Computed values

r2SCAN + spin-orbit coupling gives the aluminum telluride Al2Te5 (Cmc21, No. 36) a spin-splitting energy ΔE (VB) of 120 meV, a linear-in-k valence-band spin-splitting parameter of 1.4 eV Å and a conduction-band spin splitting of 44 meV.
r2SCAN+rVV10 gives C10H4Br2N4S4 (P21/c, No. 14) a theoretical band gap of 1.40 eV.
r²SCAN predicts that the barium indium ruthenium oxide Ba2InRuO6 (Fm-3m, No. 225) has a m_e* (DOS) of 3.0 m₀, a N_c at room temperature of 1.3e+20 per cm³, an energy of the next same-spin conduction band above the lowest conduction band of 0.20 eV, a hole effective mass m_p* of 2.6 m₀, a m_dh* of 3.2 m₀ and a N_v at room temperature of 1.4e+20 per cm³.
r2SCAN+rVV10 predicts that Sr2Ca2Sb2O (I4/mmm) has a m_e* (DOS) of 0.29 m₀, a N_c at room temperature of 4e+18 per cm³, an energy offset of the second conduction band from the first of 0.88 eV, a hole effective mass m_p* of 0.39 m₀, a m_dh* of 1.0 m₀ and a N_v at room temperature of 2.5e+19 per cm³.